| Formula | Symmetry | Method | Lowest q = 0 optical phonon frequency ν_opt (minus sign if imaginary) [1/cm] |
|---|---|---|---|
| MoNi | Pmma | r²SCAN | 58.45 |